According to r²SCAN, GaRb3F6 in P21/c has an electron effective mass of 0.51 m_e.

At the r²SCAN level, Sn4RhRu in I4/mcm shows a nearest neighbours (Ru–Sn) of 2.77 Å and a nearest neighbours (Rh–Sn) of 2.83 Å.

At the r²SCAN level, NiMg2Y in Cmcm shows an electrons outside the atoms per formula unit of 0.08.

According to r²SCAN, Zr2PdIn in P4/mmm has a bulk modulus of 116 GPa.

At the r²SCAN level, Mg2NCl in R-3m shows an electron mass (in the ab plane) of 0.31 m_e and an electron mass (along c) of 0.22 m_e.

According to r²SCAN, TaEuBa2O6 in R-3 has an electrons per atom (filled shells, Ba 5p) of 5.9, a band centre from the valence band top (filled shells, Ba 5p) of -11.31 eV, an electrons per atom (filled shells, Eu 5d) of 1.4, a band centre from the valence band top (filled shells, Eu 5d) of -2.98 eV, an electrons per atom (filled shells, Eu 4f) of 6.2 and a band centre from the valence band top (filled shells, Eu 4f) of -0.90 eV.

According to HSE06, C8H8O3S in P21/c has a calculated least direct gap of 4.13 eV and a calculated band gap with spin-orbit coupling of 4.12 eV.

According to r²SCAN, WC-type VN has a mean Bader charge (V) of 1.49 e and a mean Bader charge (N) of -1.49 e.

At the r2SCAN + SOC level, Zn2RuMn in P4/mmm shows a magnetic anisotropy constant of 2.50 MJ/m³, a magnetic anisotropy energy of 0.85 meV per magnetic atom, a magnetic anisotropy field of 6.5 T, a magnetic hardness parameter of 1.84, a bound on the energy product of 184 kJ/m³ and a spin magnetisation of 0.96 T.

According to r2SCAN+rVV10, C18H5F5 in P-1 has an electron effective mass of 11.00 m_e.

According to r²SCAN, Ca2LuSbO6 in C2/m has a nearest neighbours (Sb–O) of 1.98 Å, a nearest neighbours (Lu–O) of 2.17 Å and a nearest neighbours (Ca–O) of 2.33 Å.

According to r2SCAN+U, NbCoBa4O8 in Cmmm has a bulk over shear modulus of 2.06, a longitudinal sound speed of 5.17 km/s, a transverse sound speed of 2.81 km/s, a mean sound speed of 3.13 km/s, a Debye temperature of 372 K and a minimum lattice thermal conductivity of 0.95 W/(m K).